Formula  Symmetry  System  Method  Remark  Result
monoclinic Si3Ge4  C2/m  at 2 GPa  GGA-PBEsol  -  calculated band gap 0.4 eV
tetragonal K2CP2  I4/mmm  -  v2-sregTM  -  calculated smallest direct gap 1.865 eV
orthorhombic intermetallic FeRhNi4  Amm2  +1% biaxial strain in the (001) plane  GGA-PBEsol  -  volume 11 Å³/atom
Fe5Ga  P4/mmm  -  PET-OMat-S (machine-learned potential)  -  bulk modulus 123 GPa
orthorhombic FeNbGe2 (iron niobium germanide)  Pmmn  spins 90° spiral  rev-vdW-DF2  -  calculated band gap 0.0 eV
monoclinic C7H11NO4  P21  at 4 GPa  HSE06+D3(BJ)  doubtful  electron effective mass 3.61 m_e
rhombohedral Na4CdAs2 (sodium cadmium arsenide)  R-3m  +2.4% biaxial strain in the (0001) plane  GLLB-SC  -  calculated band gap 1.8 eV
rhombohedral intermetallic Sc4CoAu2Ga  R-3m  -  MACE-MPA-0 (machine-learned potential)  -  bulk modulus 85 GPa
cubic intermetallic NiIn4  Im-3m  -  MS-B86bl  -  volume 23 Å³/atom
monoclinic Ag5Au7Sb4O16  P2  -  GGA-PBEsol  -  formation energy -0.5 eV/atom
orthorhombic ordered MoIn0.5Ga0.5O4  Imm2  at 5 GPa  LAK  -  density of states within about 0.4 eV of the Fermi level 0.202 states/eV per atom; spin polarisation near the Fermi level 92.14 %; largest spin moment on one atom 1.274 μB
Si5S6  C2/m  -  r2SCAN meta-GGA  -  formation energy -0.1 eV/atom